{"formula": "TiCuAl4", "sg": "I4/mmm", "xc": "r2SCAN meta-GGA", "density of states within about 0.4 eV of the Fermi level [states/eV per atom]": 0.737}
{"formula": "GeSiC", "sg": "Cm", "xc": "r2SCAN meta-GGA", "density of states within about 0.4 eV of the Fermi level [states/eV per atom]": 0.096}
{"formula": "AlGaZnSc", "sg": "Pmmm", "xc": "HISS", "density of states within about 0.4 eV of the Fermi level [states/eV per atom]": 0.236}
{"formula": "B2 RuV", "case": "Au substitutional on vanadium, 1 of 16 replaced", "xc": "r2SCAN+rVV10", "density of states within about 0.4 eV of the Fermi level [states/eV per atom]": 1.183}
{"formula": "Pt7SrBa2B2", "sg": "C2/m", "case": "neutral Ba vacancy, 36-atom supercell", "xc": "HSE06 hybrid DFT", "density of states within about 0.4 eV of the Fermi level [states/eV per atom]": 0.211}
{"formula": "AgPt12Mg3", "sg": "P4/mmm", "case": "neutral Pt vacancy (site 3 of 5), 32-atom supercell", "xc": "DFT (PBEsol)", "density of states within about 0.4 eV of the Fermi level [states/eV per atom]": 0.772}
{"formula": "CuSbF6", "sg": "Fm-3m", "xc": "DFT (PBEsol)", "density of states within about 0.4 eV of the Fermi level [states/eV per atom]": 0.306, "spin polarisation near the Fermi level [%]": -32.82, "largest spin moment on one atom [μB]": 0.167}
{"formula": "InAu5", "sg": "P4/mmm", "case": "Ga substitutional on In, 1 of 4 replaced", "xc": "DFT (PBEsol)", "density of states within about 0.4 eV of the Fermi level [states/eV per atom]": 0.335}
{"formula": "ZrScTe", "sg": "P4/nmm", "xc": "r2SCAN meta-GGA", "density of states within about 0.4 eV of the Fermi level [states/eV per atom]": 0.646}
{"formula": "L10 PtCo", "case": "Bi substitutional on Pt, 1 of 16 replaced", "xc": "r2SCAN+rVV10", "density of states within about 0.4 eV of the Fermi level [states/eV per atom]": 0.754, "spin polarisation near the Fermi level [%]": -64.49, "net spin moment of the cell [μB]": 38.01, "largest spin moment on one atom [μB]": 2.174}
{"formula": "Al2Ag3La", "sg": "P6/mmm", "xc": "HSE12", "density of states within about 0.4 eV of the Fermi level [states/eV per atom]": 0.420}
{"formula": "Al7CuY2", "sg": "P4mm", "case": "neutral Al vacancy (site 1 of 5), 30-atom supercell", "xc": "DFT-LDA", "density of states within about 0.4 eV of the Fermi level [states/eV per atom]": 0.347}
{"formula": "CoRu", "sg": "P3m1", "xc": "DFT (PBEsol)", "density of states within about 0.4 eV of the Fermi level [states/eV per atom]": 1.112, "spin polarisation near the Fermi level [%]": -6.40, "largest spin moment on one atom [μB]": 1.442}
{"formula": "Pt3Hf2CdMg", "sg": "Pm", "xc": "HSE06 hybrid DFT", "density of states within about 0.4 eV of the Fermi level [states/eV per atom]": 0.250, "energy of mixing from Mg2Hf2Pt3 and Cd2Hf2Pt3 in the R3m structure [meV/atom]": -2.747}
{"formula": "Pd7Pt5", "sg": "Cm", "case": "Cu substitutional on Pd (site 4 of 7), 1 of 21 replaced", "xc": "DFT (PBEsol)", "density of states within about 0.4 eV of the Fermi level [states/eV per atom]": 1.546}
{"formula": "Ni2Rh4Ti2B", "sg": "I4/mmm", "case": "Hf substitutional on Ti, 1 of 8 replaced", "xc": "rev-vdW-DF2", "density of states within about 0.4 eV of the Fermi level [states/eV per atom]": 0.565}
{"formula": "CrLa2CaO6", "sg": "R-3", "case": "vanadium substitutional on Cr, 1 of 4 replaced", "xc": "r2SCAN meta-GGA", "remark": "doubtful: the cells may differ in a second way, such as a distortion that only some of them made, so their differences needn't come from the stated change", "density of states within about 0.4 eV of the Fermi level [states/eV per atom]": 0.163}
{"formula": "Hf2TiNi4Si4", "sg": "Immm", "case": "neutral Si-on-Ni antisite, 33-atom cell", "xc": "HSE12", "density of states within about 0.4 eV of the Fermi level [states/eV per atom]": 0.263}
{"formula": "Al13Ba7", "sg": "P-3m1", "case": "Si substitutional on Al (6-fold site), 1 of 26 replaced", "xc": "DFT (PBEsol)", "density of states within about 0.4 eV of the Fermi level [states/eV per atom]": 0.471}
{"formula": "HfLaP2", "sg": "R-3m", "case": "neutral La vacancy, 28-atom supercell", "xc": "r2SCAN meta-GGA", "density of states within about 0.4 eV of the Fermi level [states/eV per atom]": 0.286}
{"formula": "Zr2HfCo6Si6", "sg": "I4/mmm", "case": "Ni substitutional on Co (site 2 of 2), 4.17% Ni doping", "xc": "DFT (PBEsol)", "density of states within about 0.4 eV of the Fermi level [states/eV per atom]": 0.576}
{"formula": "Co3PdNi", "sg": "R3m", "case": "Fe substituting for Co (next to 9 Co and 3 Ni), 16.7% Fe", "xc": "rev-vdW-DF2", "density of states within about 0.4 eV of the Fermi level [states/eV per atom]": 1.153, "spin polarisation near the Fermi level [%]": -56.43, "largest spin moment on one atom [μB]": 2.511}
{"formula": "PtIn6", "sg": "P4/mmm", "xc": "r2SCAN meta-GGA", "density of states within about 0.4 eV of the Fermi level [states/eV per atom]": 0.445}
{"formula": "CuRu2Ti3", "sg": "P4/mmm", "case": "neutral Ti on the Cu site, 24-atom supercell", "xc": "DFT (PBEsol)", "density of states within about 0.4 eV of the Fermi level [states/eV per atom]": 0.788}